compound	space group	case	theory	remark	result
Y2ZrP3	I4/mmm	+0.5% biaxial strain in the (001) plane	r2SCAN meta-GGA	-	lowest optical phonon frequency at Γ (imaginary shown as negative) 106.2 1/cm
Ba2PdH4	I4/mmm	-	GGA-PBEsol	-	lowest optical phonon frequency at Γ (imaginary shown as negative) 68.92 1/cm
Ti3WC4	P-6m2, No. 187	-	HSE06 hybrid DFT	-	DOS near E_F (about ±0.2 eV) 0.576 states/eV per atom
Sn2ZrSe6	P-3m1, No. 164	-	r2SCAN+D3(BJ)-ATM	-	formation energy per atom -0.8 eV/atom
RuSc2P	Amm2, No. 38	-	GGA-PBEsol	-	DOS near E_F (about ±0.2 eV) 0.621 states/eV per atom; Fermi velocity averaged over the Fermi surface 3.099 10⁵ m/s; Hill shear modulus 45.99 GPa; modulus of elasticity (Hill average) 122.5 GPa; isotropically averaged Drude plasma energy 3.246 eV; ⟨ρλ⟩ (orientational average) 17.07 10⁻¹⁶ Ω m²
BiSb3Nb4O16	P1, No. 1	-	HSE06 hybrid DFT	-	theoretical band gap 3.5 eV
Li2TiO3	Cmmm	-	GGA-PBEsol	-	reciprocal of the direction-averaged inverse hole effective mass 1.370 m_e
Al3In2As3P2	Imm2, No. 44	external pressure of 6 GPa	r2SCANh	-	theoretical band gap 2.0 eV
Al2Ga2PN3	R3m, No. 160	-	HSE12s	-	DOS near E_F (about ±0.2 eV) 0.066 states/eV per atom
InTlSr2BrCl5	P1, No. 1	-	vdW-DF-cx	-	formation energy per atom -2.1 eV/atom
Al2In3P2As3	R3m, No. 160	-	GGA-PBEsol	doubtful	static ε_r 14
CsBrCl2	R-3m	-	GGA-PBEsol	-	lowest optical phonon frequency at Γ (imaginary shown as negative) 55.18 1/cm; mean clamped-ion dielectric constant 3.443; n_∞ (orientational average) 1.856; double refraction (n_e − n_o) 0.569